Simulation summary

- Sc12Mg3Hf (space group P4/mmm): r2SCAN electron occupation of the 3d subshell per scandium atom 1.9, band center ε_3d − EF of occupied Sc states -0.86 eV, electron occupation of the 5d subshell per hafnium atom 3.3, band center ε_5d − EF of occupied Hf states -0.98 eV
- V4GeC2S (space group P-6m2): r2SCAN electron occupation of the 2p subshell per carbon atom 3.3, band center ε_2p − EF of occupied C states -4.73 eV, electron occupation of the 3p subshell per sulfur atom 4.5, band center ε_3p − EF of occupied S states -5.92 eV
- Sr3Bi9Ta7SiO36 (space group P1): r2SCAN electron occupation of the 6s subshell per bismuth atom 1.8, barycentre of the filled part of the Bi 6s band referenced to the valence band edge Ev -8.11 eV, electron occupation of the 6p subshell per bismuth atom 1.3, barycentre of the filled part of the Bi 6p band referenced to the valence band edge Ev -3.42 eV, electron occupation of the 5d subshell per tantalum atom 2.4, barycentre of the filled part of the Ta 5d band referenced to the valence band edge Ev -4.02 eV
- Sr3Zn3Si (space group C2/m): r2SCAN electron occupation of the 3d subshell per zinc atom 10, band center ε_3d − EF of occupied Zn states -7.34 eV, electron occupation of the 3p subshell per silicon atom 4.2, band center ε_3p − EF of occupied Si states -2.29 eV
- Rb3Sc3NpS8 (space group R-3m): r²SCAN+rVV10 electron occupation of the 4p subshell per rubidium atom 6.0, barycentre of the filled part of the Rb 4p band referenced to the valence band edge Ev -10.97 eV, electron occupation of the 3d subshell per scandium atom 1.6, electron occupation of the 6d subshell per neptunium atom 2.4, electron occupation of the 5f subshell per neptunium atom 3.9, barycentre of the filled part of the Np 5f band referenced to the valence band edge Ev -0.82 eV
- Rb3TlCe3Se8 (space group R-3m): r²SCAN+rVV10 electron occupation of the 4f subshell per cerium atom 1.1, band center ε_4f − EF of occupied Ce states -0.57 eV, electron occupation of the 4p subshell per selenium atom 4.7, band center ε_4p − EF of occupied Se states -2.04 eV
- Ag7In2Ga2 (space group C2/m): r2SCAN electron occupation of the 4d subshell per silver atom 9.8, band center ε_4d − EF of occupied Ag states -5.01 eV, electron occupation of the 5s subshell per indium atom 1.3, band center ε_5s − EF of occupied In states -5.29 eV, electron occupation of the 5p subshell per indium atom 2.1, band center ε_5p − EF of occupied In states -3.46 eV
- Sr2Pd6In (space group C2/m): r2SCAN electron occupation of the 4d subshell per palladium atom 9.5, band center ε_4d − EF of occupied Pd states -2.38 eV, electron occupation of the 5s subshell per indium atom 1.3, band center ε_5s − EF of occupied In states -5.92 eV, electron occupation of the 5p subshell per indium atom 2.1, band center ε_5p − EF of occupied In states -2.71 eV
- α-Bi2B8O15: r2SCAN electron occupation of the 6s subshell per bismuth atom 1.8, barycentre of the filled part of the Bi 6s band referenced to the valence band edge Ev -7.73 eV, electron occupation of the 6p subshell per bismuth atom 1.3, barycentre of the filled part of the Bi 6p band referenced to the valence band edge Ev -3.32 eV, electron occupation of the 2p subshell per boron atom 1.1, barycentre of the filled part of the B 2p band referenced to the valence band edge Ev -5.52 eV
- RbZnMoF6 (space group Imma): r²SCAN+U electron occupation of the 2p subshell per fluorine atom 5.7, barycentre of the filled part of the F 2p band referenced to the valence band edge Ev -4.50 eV
- Na2SrEuF8 (space group I-4m2): r2SCAN electron occupation of the 5d subshell per europium atom 1.0, barycentre of the filled part of the Eu 5d band referenced to the valence band edge Ev -2.33 eV, electron occupation of the 4f subshell per europium atom 5.9, barycentre of the filled part of the Eu 4f band referenced to the valence band edge Ev -1.60 eV, electron occupation of the 2p subshell per fluorine atom 5.6, barycentre of the filled part of the F 2p band referenced to the valence band edge Ev -1.36 eV
- Mo4GaGeC2 (space group P-6m2): r2SCAN electron occupation of the 4d subshell per molybdenum atom 5.2, band center ε_4d − EF of occupied Mo states -3.63 eV, electron occupation of the 4s subshell per gallium atom 1.1, band center ε_4s − EF of occupied Ga states -6.80 eV, electron occupation of the 4p subshell per gallium atom 2.1, band center ε_4p − EF of occupied Ga states -3.54 eV
- Y2CuZn7 (space group P-4m2): r2SCAN electron occupation of the 4d subshell per yttrium atom 2.6, band center ε_4d − EF of occupied Y states -1.95 eV, electron occupation of the 3d subshell per copper atom 9.8, band center ε_3d − EF of occupied Cu states -3.00 eV, electron occupation of the 3d subshell per zinc atom 10, band center ε_3d − EF of occupied Zn states -7.42 eV
- K2CdPH (space group P2_1/m): r2SCAN electron occupation of the 1s subshell per hydrogen atom 1.6, barycentre of the filled part of the H 1s band referenced to the valence band edge Ev -3.20 eV
- LaNiF5 (space group C2/c): r²SCAN+U electron occupation of the 5d subshell per lanthanum atom 0.9, barycentre of the filled part of the La 5d band referenced to the valence band edge Ev -3.21 eV, electron occupation of the 4f subshell per lanthanum atom 0.2, barycentre of the filled part of the La 4f band referenced to the valence band edge Ev -2.46 eV, electron occupation of the 3d subshell per nickel atom 8.1, barycentre of the filled part of the Ni 3d band referenced to the valence band edge Ev -1.42 eV
- CoPO4 (space group P2_1/c): r²SCAN+U electron occupation of the 3d subshell per cobalt atom 6.8, barycentre of the filled part of the Co 3d band referenced to the valence band edge Ev -4.47 eV, electron occupation of the 3p subshell per phosphorus atom 1.0, barycentre of the filled part of the P 3p band referenced to the valence band edge Ev -5.09 eV, electron occupation of the 2p subshell per oxygen atom 5.0, barycentre of the filled part of the O 2p band referenced to the valence band edge Ev -2.89 eV
- Na2UMo2O10 (space group P2_12_12_1): r2SCAN electron occupation of the 2p subshell per oxygen atom 4.7, barycentre of the filled part of the O 2p band referenced to the valence band edge Ev -1.91 eV
- AuCu3-type PuPd3 (space group Pm-3m): r2SCAN electron occupation of the 6d subshell per plutonium atom 2.4, band center ε_6d − EF of occupied Pu states -3.13 eV, electron occupation of the 5f subshell per plutonium atom 5.2, band center ε_5f − EF of occupied Pu states -0.98 eV, electron occupation of the 4d subshell per palladium atom 9.2, band center ε_4d − EF of occupied Pd states -2.93 eV
- SrHg2F8 (space group I422): r2SCAN electron occupation of the 5d subshell per mercury atom 9.5, barycentre of the filled part of the Hg 5d band referenced to the valence band edge Ev -5.10 eV, electron occupation of the 2p subshell per fluorine atom 5.6, barycentre of the filled part of the F 2p band referenced to the valence band edge Ev -2.25 eV
- Ta4CoRh5 (space group P-1): r2SCAN electron occupation of the 5d subshell per tantalum atom 3.8, band center ε_5d − EF of occupied Ta states -3.10 eV, electron occupation of the 3d subshell per cobalt atom 7.8, band center ε_3d − EF of occupied Co states -2.21 eV, electron occupation of the 4d subshell per rhodium atom 8.2, band center ε_4d − EF of occupied Rh states -3.32 eV
- Sr3La2Pt4Zn2 (space group P-3m1): r²SCAN+rVV10 electron occupation of the 5d subshell per lanthanum atom 2.1, band center ε_5d − EF of occupied La states -2.20 eV, electron occupation of the 4f subshell per lanthanum atom 0.2, band center ε_4f − EF of occupied La states -2.86 eV, electron occupation of the 5d subshell per platinum atom 9.3, band center ε_5d − EF of occupied Pt states -3.23 eV
- HgZrTeO6 (space group P-31c): r2SCAN electron occupation of the 5d subshell per mercury atom 9.9, barycentre of the filled part of the Hg 5d band referenced to the valence band edge Ev -4.45 eV, electron occupation of the 4d subshell per zirconium atom 1.7, barycentre of the filled part of the Zr 4d band referenced to the valence band edge Ev -3.21 eV, electron occupation of the 5s subshell per tellurium atom 0.7, barycentre of the filled part of the Te 5s band referenced to the valence band edge Ev -9.30 eV
- Cu2Au3In (space group Cmmm): r2SCAN electron occupation of the 5p subshell per indium atom 2.5, band center ε_5p − EF of occupied In states -4.24 eV
- RuRh2IrGa4 (space group R-3m): r2SCAN electron occupation of the 4d subshell per ruthenium atom 7.6, band center ε_4d − EF of occupied Ru states -2.46 eV, electron occupation of the 4d subshell per rhodium atom 8.4, band center ε_4d − EF of occupied Rh states -3.08 eV, electron occupation of the 5d subshell per iridium atom 8.1, band center ε_5d − EF of occupied Ir states -3.29 eV